Calculated properties

Q: What does r2SCAN+U give for bismuth vanadium tetraoxide (space group P2₁/c, no. 14)?
A: The calculated least direct gap is 3.01 eV.

Task: estimate the HSE06 result for HfAl₅Tl₄CsGe₄O₂₀ (space group P4̄, no. 81).
Answer: calculated least direct gap 4.77 eV, density 4.60 g/cm³ and energy above competing phases 38 meV/atom

Task: estimate the HSE06 result for GaGeAsSe (space group P6₃mc, no. 186).
Answer: calculated least direct gap 1.47 eV and calculated band gap with spin-orbit coupling 1.07 eV

Task: estimate the HSE06 result for Te8S (space group C2).
Answer: calculated least direct gap 0.80 eV

Q: What does r2SCANh give for Al₅Ga₂P₅S₃ (space group Pmc2₁, no. 26)?
A: The calculated least direct gap is 3.31 eV, the calculated band gap with spin-orbit coupling is 3.03 eV and the energy above competing phases is 32 meV/atom.

Q: What does HSE06 give for In₄Mg₂Se₃S₅ (space group P3m1, no. 156)?
A: The calculated least direct gap is 1.12 eV.

Task: estimate the HSE06 result for Ba3LaLu2ScO9 (space group R3).
Answer: calculated least direct gap 4.73 eV

Q: What does r2SCAN give for Mg₂CaP₂ (space group P6₃/mmc, no. 194)?
A: The calculated least direct gap is 1.79 eV.

Q: What does r2SCAN give for GaZnAsS (space group R3m, no. 160)?
A: The calculated least direct gap is 1.49 eV.

Task: estimate the HSE06 result for BiPb₂TlCs₄O₆ (space group P2₁, no. 4).
Answer: calculated least direct gap 2.15 eV, calculated band gap with spin-orbit coupling 1.63 eV, density 6.12 g/cm³ and energy above competing phases 9 meV/atom

Task: estimate the HSE06+D3 result for SnGeSe₂ (space group R3m, no. 160).
Answer: calculated least direct gap 1.11 eV, density 5.88 g/cm³ and energy above competing phases 57 meV/atom

Q: What does HSE06 give for SrLa2O2(O2)2 (space group C2/m)?
A: The calculated least direct gap is 5.16 eV.

Q: What does HSE06 give for Re₂WTe₄ (space group P1̄, no. 2)?
A: The calculated least direct gap is 1.25 eV.

Task: estimate the HSE06 result for ScAsSe2S (space group Pnma).
Answer: calculated least direct gap 1.39 eV

Q: What does HSE06 give for LaPbNaTe₃ (space group Imm2, no. 44)?
A: The calculated least direct gap is 2.20 eV.

Task: estimate the HSE06 result for InSCl (space group Pbca, no. 61).
Answer: calculated least direct gap 3.56 eV, density 3.23 g/cm³ and energy above competing phases 44 meV/atom